crystal & symmetry & case & method & result \\
\hline
Cs$_4$CdAsP(11-20) & R3m & 12.4 Å thin film & PBEsol & electron affinity 1.83 eV \\
BaAu5 & P6/mmm & - & PBE & density of states within about 0.4 eV of the Fermi energy 0.398 states/eV per atom \\